First-principles data

| crystal | functional | remark | result |
|---|---|---|---|
| MgO$_{2}$H$_{2}$(0001) with a Cu(111) overlayer | r²SCAN+rVV10 with HSE06 band edges | this method failed a lab check: a barrier's change between two metals on one substrate | n-type Schottky barrier height 4.67 eV; p-type Schottky barrier height 1.87 eV |
| Lu$_{3}$Si$_{5}$/SiGe(100) interface | r²SCAN with HSE06 band edges | - | n-type Schottky barrier height 0.252 eV; p-type Schottky barrier height 0.782 eV |
| ZrGe$_{2}$/GaAs(110) interface | DFT (r2SCAN) | - | interfacial energy σ 0.617 J/m² |
| I4/mmm K2HgO2(001) on Cm InGa3N4(010) [wurtzite (11-20)] | r²SCAN+rVV10 with HSE06 band edges | - | VBM of K$_{2}$HgO$_{2}$ relative to InGa$_{3}$N$_{4}$ -0.565 eV; CBM of K$_{2}$HgO$_{2}$ relative to InGa$_{3}$N$_{4}$ 0.534 eV |
| Au(110) grown on ZnGeAs$_{2}$(110) | r²SCAN+rVV10 | this method failed a lab check: work of separation | work per unit area to separate the interface into two free surfaces 1.46 J/m² |
| a-Zr$_{0.6}$Y$_{0.4}$O$_{1.8}$/GaN | r²SCAN with hybrid band edges | a learned potential made the glass; this method failed a lab check: barrier for electrons | conduction band offset (CBO, Zr$_{0.6}$Y$_{0.4}$O$_{1.8}$ relative to GaN) 1.39 eV |
| Al(100) grown on CdP$_{2}$(100) | r²SCAN+rVV10 | - | minimum distance across the interface d$_{min}$ 2.48 Å; interfacial dipole shift 0.295 eV |
| film of RbBr(110) on KMnF$_{3}$(110) | r²SCAN+rVV10 with HSE06 band edges | - | VBM of RbBr relative to KMnF$_{3}$ -0.0323 eV; CBM of RbBr relative to KMnF$_{3}$ 0.251 eV |